DFT results

Within LDA, a (0001)-oriented corundum-type indium sulfide surface (5.8-Å-thick slab) is found to have an ionization potential of 6.08 eV.

A (110) slab of indium monotelluride (InTe) (C2/m) (8.3-Å-thick slab) was studied in PBE, where its ionization potential equals 5.16 eV.

a (112̄0)-oriented AlBN₂ surface (R3m) (5.7-Å-thick slab) was studied in rev-vdW-DF2, where its ionization potential equals 5.52 eV.

a (0001)-oriented alpha-alumina surface (R3̄c) (10.8-Å-thick slab) was studied in LDA, where its ionization potential equals 7.00 eV.

Within HSE06, the (110) surface of Zn2SO (P4/mmm) (9.5 Å film) is found to have an ionization potential of 6.21 eV.

An atomically thin sheet of InGaS₂ (P3̄m1) (2-layer slab) was studied in LDA, where its ionization potential equals 6.12 eV.

Within LDA, a (010)-oriented Li₂GaAlO₄ surface (C2/m) (7.2-Å-thick slab) is found to have an ionization potential of 6.14 eV.

Within r2SCAN+D3(BJ), an atomically thin sheet of thallium(I) oxide (Tl₂O) (R3̄m) (2-layer slab) is found to have an ionization potential of 4.92 eV.

Within HSE06@PBE, a (110)-oriented SrCaOsH₆ surface (F4̄3m) (10.4-Å-thick slab) is found to have an ionization potential of 4.76 eV.

Within HSE06@PBE, the (001) surface of rutile ZnF2 (P42/mnm) (7.9 Å film) is found to have an ionization potential of 9.68 eV.

Within PBEsol, the (110) surface of NaI (Fm-3m) (4.5 Å film) is found to have an ionization potential of 5.82 eV. In the lab, NaI (Fm-3m) shows an ionisation energy of 7.3 eV (photoemission threshold).

a (100)-oriented matlockite-type yttrium oxychloride surface (9.8-Å-thick slab) was studied in PBE, where its ionization potential equals 5.96 eV.

A sheet of PbTiCl6 (R3) (1 layer) was studied in PBE+D3(BJ) (remark: doubtful), where its ionization potential equals 7.54 eV.

Within HSE06@PBE, an atomically thin sheet of MoW₃S₈ is found to have an ionization potential of 5.92 eV.

a (112̄0)-oriented Ga₂CS surface (R3m) (10.5-Å-thick slab) was studied in revPBE+D3(BJ), where its ionization potential equals 4.94 eV.

An atomically thin sheet of zinc selenide (ZnSe) (P4/nmm) (2-layer slab) was studied in HSE06@PBE, where its ionization potential equals 6.39 eV. When ZnSe (F-43m) is measured, the ionisation energy is 6.76 eV.

Within LDA, the (11-20) surface of SiGe (R-3m) (5.9 Å film, hydrogen-capped) is found to have an ionization potential of 4.83 eV.

a (100)-oriented ferroelectric orthorhombic hafnium oxide surface (7.8-Å-thick slab) was studied in PBE, where its ionization potential equals 7.19 eV.

Within LDA, a (001)-oriented wolframite-type scandium tantalate surface (P2/c) (7.7-Å-thick slab) is found to have an ionization potential of 6.84 eV.

a (101̄0)-oriented wurtzite gallium nitride surface (5.5-Å-thick slab) was studied in HSE06@PBE, where its ionization potential equals 6.59 eV. Experiment gives GaN (P63mc) an ionisation energy of 7.5 eV (p-type; sum of electron affinity and band gap).

A (110) slab of aluminum nitride (AlN) (Fm3̄m) (10.0-Å-thick slab) was studied in PBEsol, where its ionization potential equals 4.57 eV. In experiments on AlN (P63mc), the ionisation energy is 9.5 eV (air-exposed epitaxial film, unchanged after sputter and anneal, synchrotron ARUPS).

a (112̄0)-oriented wurtzite zinc sulfide surface (P6₃mc) (5.8-Å-thick slab) was studied in WC, where its ionization potential equals 6.33 eV. As measured, ZnS (phase not stated) has an ionisation energy of 7.5 eV (photothreshold).

Within r2SCAN, a (110)-oriented elpasolite dipotassium sodium hexafluoroaluminate surface (5.7-Å-thick slab) is found to have an ionization potential of 7.75 eV.

Within PBE, an atomically thin sheet of tin disulfide (SnS₂) is found to have an ionization potential of 6.82 eV.